According to ωB97M(2)//PBE0-D3(BJ), the gas-phase reaction TaHBr4 → TaBr3 + HBr (remark: not checked against measurements; a ground state's spin is unsure) has a reaction enthalpy at 298 K of 250.4 kJ/mol. At the ωB97M-V//r2SCAN+rVV10 level, SiH2I2 on the fully Si–OH terminated 4H-SiC(0001) surface (coverage 1.02 per nm², intact) (remark: not checked against measurements; an idealized termination) shows an adsorption energy (negative if bound) of -0.46 eV. According to PBE0-D3(BJ)//ωB97X-D3(BJ), the gas-phase reaction Si(CH3)3(NHSi(CH3)3) + SiH(OSiH3)3 → SiH(CH3)3 + Si(CH3)3(NHSi(OSiH3)3) (second reactant: a molecular model of a hydride; surface modeled: silica) (remark: not checked against measurements) has an activation enthalpy at 298 K (from separated reactants, singlet path) of 112.5 kJ/mol. According to r2SCAN meta-GGA, a missing O atom neighboring Si replacing Al in corundum (aluminum oxide) (charge +1) (remark: such values missed their lab check) has an initial-state O 1s binding-energy shift from the perfect crystal (one atom 2.1 Å from the defect's centre) of 0.82 eV, an initial-state O 1s binding-energy shift from the perfect crystal (one atom 2.2 Å from the defect's centre, the lower in value of 2 sorts there) of 0.81 eV, an initial-state O 1s binding-energy shift from the perfect crystal (mean over 2 atoms 2.2 Å from the defect's centre, the higher in value of 2 sorts there) of 0.89 eV, an initial-state O 1s binding-energy shift from the perfect crystal (one atom 2.7 Å from the defect's centre) of 0.61 eV, an initial-state O 1s binding-energy shift from the perfect crystal (mean over 2 atoms 2.9 Å from the defect's centre, the lower in value of 2 sorts there) of 0.46 eV and an initial-state O 1s binding-energy shift from the perfect crystal (one atom 2.9 Å from the defect's centre, the higher in value of 2 sorts there) of 0.58 eV. At the r2SCAN+rVV10 level, the reaction O-AlMe(OiPr)* + H2O → O-Al(OH)(OiPr)* + CH4 (co-reactant's ligand exchange; following O-H* + AlMe2(OiPr) → O-AlMe(OiPr)* + CH4; the grafted Al is bonded to one O and one OH of the surface) on α-cristobalite SiO2(101) with single silanols (one OH per surface Si) at 4.9 per nm² (1.63 nm² cell) shows a Bader charge of the reacting Al atom at the transition state of 2.57 e, a Bader charge of the reacting C atom at the transition state of -0.64 e, a Bader charge of the reacting O atom at the transition state of -1.35 e and a Bader charge of the reacting H atom at the transition state of 0.52 e. According to HSE06 on r2SCAN geometries, an O atom (of a hydroxyl; neighbours Ga at 1.84 Å (which has 4 O), In at 2.12 Å (5 O); H at 1.042 Å; 1.04 Å from the defect) at interstitial H (charge +1; as a hydroxyl; nearest metals Ga at 2.3 Å, In at 2.7 Å, In at 2.8 Å, Ga at 2.8 Å and In at 3.0 Å) in InGaZnO4 in the amorphous state (remark: such values missed their lab check; a learned potential made the glass) has a quadrupole coupling C_Q of ¹⁷O of 5.81 MHz and a field-gradient asymmetry η of 0.08. According to r2SCAN + dilute-defect thermodynamics with r2SCAN vibrations, interstitial Al in Zr4Al3 (P6/mmm, hexagonal) (Al-Zr dumbbell on Zr's site, oriented about ⟨120⟩) (remark: not checked against measurements; uses lower magnetic states in which it wasn't relaxed) has a log10 of the equilibrium concentration per lattice site at 400 °C (stoichiometric crystal) of -29.4, a log10 of the equilibrium concentration per lattice site at 400 °C (0.2 at.% excess Al) of -24.7 and a log10 of the equilibrium concentration per lattice site at 400 °C (0.2 at.% excess Zr) of -34.1. At the HSE06 hybrid DFT level, an O2_i molecule in a-In-Ga-Zn-O at an In:Ga:Zn atomic ratio of 1:1:4 (at a site beside a void where it rests at charge 0 as a triplet O2 molecule, with O bonded to Zn at 2.48 Å, and O bonded to no metal) (remark: a learned potential made the glass; not checked against measurements, and a related check on crystals missed; one site in one model) shows a transition level below conduction band (0/-2) of 0.55 eV, a transition level below conduction band (0/-1) of 0.65 eV and a transition level below conduction band (-1/-2) of 0.46 eV.